BN (F-43m), O on N's site next to Si on B's site, charge +1, spin 1/2, about Cs symmetry, nucleus: B with 4 N at 1.56 to 1.58 Å, 2.44 Å from the atom with the most spin by HSE (remark: this charge is never the stable one; in a test radical the isotropic part was over 25% off the all-electron value) -> principal ¹¹B hyperfine value (smallest in size) 4.10 MHz, principal ¹¹B hyperfine value (middle in size) 4.73 MHz, principal ¹¹B hyperfine value (largest in size) 5.96 MHz, core-polarization part of the isotropic ¹¹B hyperfine coupling -0.01 MHz